Calculated properties

RPBE-D3//r2SCAN+rVV10 predicts that trimethylsiloxy-functionalized α-cristobalite SiO2(101) (2.4 OSiMe3 and 2.4 OH per nm²) with adsorbed WCl6 (molecular adsorbate, areal density 0.61 nm⁻²) (remark: not checked against measurements; one of several forms of this termination) has an adsorption energy (negative if bound) of -0.52 eV.